tetragonal In4As2PSb (No. 82), ε_biax = +2% in the (001) plane by SG4 -> average volume per atom 29.3 Å³/atom
tetragonal Ca3In2O6 (No. 139) by r2SCAN+D3(BJ) -> min. optical phonon freq. at Γ (imag. as negative) -153.7 cm⁻¹, average ε∞ 3.870, n∞ (orientational average) 1.967, double refraction (ne − no) -0.046
rhombohedral BaSrS2O8 (No. 148) by PBEsol0+SOC -> average volume per atom 14.2 Å³/atom
YInAl2N4 (I-4) by DFT (r2SCAN) -> average volume per atom 13.2 Å³/atom
monoclinic Ag2HgGeSSe3 (No. 8), ε_biax = -0.5% in the (001) plane by DFT (r2SCAN) -> unit-cell parameter a 8.200 angstrom, unit-cell parameter b 8.259 angstrom, unit-cell parameter c 7.259 angstrom, ρ 6.171 g/cm³, average nearest-neighbor distance ⟨dNN⟩ 2.409 angstrom, shortest bond length from Ag to its first coordination sphere 2.493 angstrom
trigonal NbPt3S6Se2 (No. 156) by GFN1-xTB (tight binding) -> DOS near EF (about ±0.4 eV) 0.828 states/eV per atom
rhombohedral Sr2SbCl (No. 166), at the lattice parameters of Sr2AsCl by hybrid DFT (HSE06) -> calculated Eg 1.14 eV
Ti2S2SeTe (P3m1) by hybrid DFT (HSE06) -> DOS near EF (about ±0.2 eV) 0.281 states/eV per atom
rhombohedral tantalum diselenide (No. 166), -0.75% uniaxial deformation along [11-20] by HSE06+D3(BJ) -> min. optical phonon freq. at Γ (imag. as negative) 161.0 cm⁻¹
cubic boron monosulfide (No. 225) by r2SCAN+rVV10 -> ρ 3.361 g/cm³, average nearest-neighbor distance ⟨dNN⟩ 2.196 angstrom, unit-cell parameter a 4.392 angstrom, shortest B nearest-neighbor distance 2.196 angstrom
tetragonal AlGa2PAs2 (No. 119), +1% uniaxial deformation along [100] by SG4 -> calculated minimum direct band gap 1.194 eV
monoclinic Ag2Al2S3Se (No. 5) by DFT (r2SCAN) -> formation energy per atom -0.88 eV/atom